Simulation summary

When TiPtCu$_{2}$ (space group P4/mmm) is calculated with OFR2, the density of states within about 0.2 eV of the Fermi energy is 1.290 states/eV per atom and the average v$_{F}$ is 2.398 10⁵ m/s.
We ran PBEsol on HfScPdAu$_{3}$ (space group Imm2) and found that its bulk modulus K is 161 GPa.
When Ca$_{3}$In$_{2}$Al (space group P4/mmm) is calculated with SCAN (remark: doubtful: it includes the strain energy of another functional's geometry), the formation energy from the elements is -0.5 eV per atom.
We ran DD-r²SCANH on magnesium orthogermanate (Mg$_{2}$GeO$_{4}$) (space group Fd$\bar{3}$m) and found that its calculated VBM–CBM gap is 6.8 eV. In experiments on Mg2GeO4 (spinel, Fd-3m), the optical gap is 5.1 eV (film, spectroscopic ellipsometry).
When TaNbAsP (space group Cm) is calculated with r2SCAN, the V/N is 17 Å³ per atom.
When Nb$_{2}$IrPd (space group P4/mmm) is calculated with MS2, the formation energy from the elements is -0.5 eV per atom.
When SrMgO$_{2}$ (space group P4/mmm) is calculated with rigid-ion Morse (force field), the G$_{VRH}$ is 54.96 GPa, the Young's modulus (Voigt–Reuss–Hill average) is 138.3 GPa, the single-crystal elastic constant C11 is 164.8 GPa, the single-crystal elastic constant C12 is 78.62 GPa, the single-crystal elastic constant C13 is 43.11 GPa and the single-crystal elastic constant C33 is 200.5 GPa.
When YPdMgGe$_{2}$ (space group I$\bar{4}$m2) is calculated with PBEsol, the single-crystal elastic constant C33 is 174.5 GPa, the single-crystal elastic constant C44 is 63.49 GPa, the Hill-averaged Poisson ratio is 0.268, the polycrystalline longitudinal sound velocity is 5.080 km/s, the polycrystalline transverse sound velocity is 2.859 km/s and the elastic Debye temperature θ$_{D}$ is 358.6 K.
We ran LDA on WMoRu$_{3}$Ir$_{3}$ (space group Amm2) and found that its formation energy from the elements is -0.3 eV per atom.
We ran r2SCAN on Bi2TaNbO8 (space group P2) and found that its V/N is 13 Å³ per atom.
We ran HSE06 on gallium niobate (GaNbO$_{4}$) (space group I$\bar{4}$m2) (lattice parameters set to AlNbO$_{4}$ values) and found that its calculated VBM–CBM gap is 3.2 eV.
When InGa$_{3}$PSb$_{3}$ (space group P3m1) (uniaxial strain ∥ [1$\bar{1}$00]: -2%) is calculated with r2SCAN (remark: without LO-TO splitting), the top zone-centre optical mode is 320 cm⁻¹.